DFT results

[rev-vdW-DF2] clean Al(111), ordered monolayer of the phosphonic acid C6H7O3P (R-PO(OH)2 → RPO3H* + ½ H2, R = phenyl), Γ = 4.15 molecules nm⁻², 2/cell: average number of bonds to the surface = 2 per molecule, average O(molecule)–Al(surface) bond distance = 1.94 Å
[rev-vdW-DF2] clean Ir(111), ordered monolayer of the phosphonic acid C6H7O3P (R-PO(OH)2 → RPO3H* + ½ H2, R = phenyl), Γ = 4.49 molecules nm⁻², 2/cell: average number of bonds to the surface = 2 per molecule, average O(molecule)–Ir(surface) bond distance = 2.17 Å
[rev-vdW-DF2] bare Cu(110), ordered monolayer of the thiol C6H6S (R-SH → RS* + ½ H2, R = phenyl), 4.46 molecules per nm², 2 per cell (remark: without the metal adatoms that real thiolates bind): average number of bonds to the surface = 2 per molecule, average S(molecule)–Cu(surface) bond distance = 2.27 Å
[rev-vdW-DF2] bare AlN(10-10), ordered monolayer of the thiol C6HF5S (R-SH → RS* + H*, R = pentafluorophenyl, H* on a surface anion), 3.24 molecules per nm², 2 per cell: average number of bonds to the surface = 2 per molecule, average F(molecule)–Al(surface) bond distance = 1.98 Å, average S(molecule)–Al(surface) bond distance = 2.34 Å